First-principles data

A sheet of gallium(II) telluride (GaTe) was studied in LDA, where its calculated band gap equals 1.45 eV.

Within r²SCAN, a sheet of Ge3H is found to have a VBM depth below vacuum of 4.58 eV.

A (10-10)-oriented surface of Os2Hf Laves phase (9.0 Å thick layer) was studied in PET-OMat-S (machine-learned potential), where its E_surf equals 2.59 J/m2.

tetragonal ZnPbPF (P4/nmm, tetragonal) was studied in PBE (remark: doubtful: the gap is so narrow that the bands may be inverted), where its hole effective mass (harmonic mean over directions) equals 0.610 mₑ.

A (11-20)-oriented surface of trigonal ordered ZnSe0.5Te0.5 (P3m1, trigonal) (6.2 Å thick layer) was studied in PBEsol, where its calculated band gap equals 2.13 eV. Experiment gives bulk ZnSe0.5Te0.5 (alloy, F-43m) a band gap of 2.3 eV.

The (100) surface of SnSi (Pmma) (8.4 Å film, hydrogen-capped) was studied in PBE+D3(BJ), where its conduction band minimum below the vacuum level equals 3.52 eV.

Within r²SCAN, a N substitutional on O (next to 2 Ta) in tetragonal TaZrPb2O6 (P4/mmm, tetragonal) (16.7% N substitution) is found to have a density of electronic states g(E) within roughly 0.4 eV on either side of the Fermi level of 0.000 states/eV per atom.

Within PBEsol, the (11-20) surface of wurtzite GaP (P63mc) (9.6 Å film) is found to have a VBM depth below vacuum of 5.47 eV. Experimentally, GaP (F-43m) has an ionisation energy of 6 eV (approximate).

Within PBEsol, a (010)-oriented surface of orthorhombic calcium chloride (Pnnm, orthorhombic) (12.8 Å thick layer) is found to have a calculated smallest direct gap of 5.346 eV. Experiment gives bulk CaCl2 (Pnnm) a band gap of 10.5 eV (single crystal, XPS and quantum yield).

trigonal Hf3CN2 (P-3m1, trigonal) was studied in r²SCAN, where its density of electronic states g(E) within roughly 0.4 eV on either side of the Fermi level equals 0.240 states/eV per atom.

monoclinic FeSbS (P2_1/c, monoclinic) was studied in PBEsol, where its heat of formation equals -0.51 eV atom⁻¹.

cubic Pd3Ni (Pm-3m, cubic) was studied in PET-OMat-S (machine-learned potential), where its heat of formation equals 0.02 eV atom⁻¹.

monoclinic ordered Ge0.5Si2.5N4 (Pm, monoclinic) was studied in PBE, where its lattice parameter a equals 7.721 Å, its b-axis lattice constant equals 2.956 Å, its c lattice constant equals 7.745 Å, its density equals 3.518 g/cm³, its ⟨d_NN⟩ equals 1.750 Å and its cell angle beta (conventional cell) equals 119.8 deg.

A C substitutional on N in tetragonal SnMg2SiN4 (I-4, tetragonal) (1/16 substitution) was studied in PBE, where its substitution energy equals 3.61 eV.

CsK3Ag4Ti2Te8 (Amm2) was studied in PBEsol (remark: doubtful), where its hole effective mass (harmonic mean over directions) equals 0.738 mₑ.

A (10-10)-oriented surface of NiAs-type chromium(II) selenide (P6_3/mmc, hexagonal) (9.8 Å thick layer) was studied in PBE (remark: not the ground state), where its ⟨d_NN⟩ equals 2.630 Å, its film thickness (nucleus to nucleus) equals 8.780 Å and its minimum distance between any two atoms equals 2.622 Å.